Calculated properties

- Sr2SnO3Se in No. 40: MACE-MPA-0 (machine-learned potential) (remark: without LO-TO splitting) top zone-centre optical mode 593 1/cm